First-principles data

Crystal & Space group & System & measured & Theory & Remark & Electron affinity (EA) [eV] \\
\hline
ordered Sn0.5Si0.5O2 & Cmmm, No. 65 & (010) slab, 12.9 Å film & - & DFT (LDA) & - & 6.11 \\
In3Se2S & Cm & sheet, 2 layers & - & HSE06@PBE & doubtful & 4.23 \\
ordered Sr0.5Ca0.5O & P-6m2, No. 187 & (11-20) slab, 6.8 Å film & - & DFT-PBEsol & - & 1.14 \\
TiO2 & Pnma & (001) surface, 4.5 Å film & TiO2 (rutile, P42/mnm): electron affinity = 4 eV (single crystal, vacuum-reduced n-type, derived using Au work function 4.9 eV, Au Schottky barrier height) & DFT-PBEsol & - & 4.19 \\
rutile MgF2 & P42/mnm & (110) surface, 13.1 Å film & - & DFT-PBEsol & - & 3.01 \\
ordered Hf0.5Ti0.5O2 & Pmn2_1, No. 31 & (100) slab, 7.8 Å film & - & DFT-PBEsol & - & 3.43 \\
ordered Cd0.4Zn0.6S0.6Se0.4 & R3m, No. 160 & (11-20) slab, 8.0 Å film & - & DFT (LDA) & - & 4.16 \\
NaHFCl & R3m & (11-20) surface, 8.1 Å film & - & DFT-r2SCAN & - & 1.77 \\
B1 lithium chloride & - & (110) slab, 20.0 Å film & - & DFT-PBE & - & 1.58 \\
HgTiN2 & P3m1, No. 156 & (11-20) slab, 6.9 Å film & - & AM05 & - & 2.51 \\
ZnSn3O4 & I4mm & sheet, 3 layers & - & PBE+D3(BJ) & doubtful & 3.58 \\
barium monotelluride (BaTe) & - & slab model of the (110) surface, about 10 Å thick, with Cd for the outermost Ba & - & PBE0@PBE & - & 5.01 \\
lithium gallium diselenide (LiGaSe2) & R3m, No. 160 & (11-20) slab, 8.1 Å film & - & DFT-PBE & - & 4.40 \\
Sr3As4 & Fdd2, No. 43 & (010) slab, 13.3 Å film & - & rev-vdW-DF2 & - & 2.86 \\
rock-salt rubidium bromide & - & (110) slab, 4.8 Å film & - & PBE0@PBE & - & 1.09 \\
CdAs & Pbca, No. 61 & (001) slab, 8.0 Å film & - & DFT-PBEsol & - & 3.91 \\
Mo2SSe3 & Pmn21 & sheet, 2 layers & - & PBE+D3(BJ) & doubtful & 4.35 \\
rutile germanium(IV) oxide & P4_2/mnm, No. 136 & (001) slab, 7.2 Å film & - & HSE06@PBE & - & 6.01 \\
2H-carborundum & - & (11-20) slab, 10.8 Å film, hydrogen-capped & - & PBE+D3(BJ) & - & 2.19 \\
Sr2TiSnO6 & I4/m, No. 87 & (100) slab, 8.4 Å film & - & DFT-PBE & - & 3.93 \\
Cd2ZnS2Se & P3m1 & (11-20) surface, 8.3 Å film & - & DFT-PBE & - & 4.22 \\
monoclinic aluminum orthoniobate & C2/m, No. 12 & (001) slab, 18.5 Å film & - & DFT-PBE & - & 3.63 \\
ditantalum pentoxide (Ta2O5) & Cmmm, No. 65 & (010) slab, 6.5 Å film & Ta2O5 (phase not stated): electron affinity = 3.3 eV & r2SCAN+rVV10 & - & 3.43 \\
rock-salt lead monoselenide & Fm-3m, No. 225 & (001) slab, 18.3 Å film & PbSe (Fm-3m): electron affinity = 4.2 eV & DFT-PBEsol & - & 3.80 \\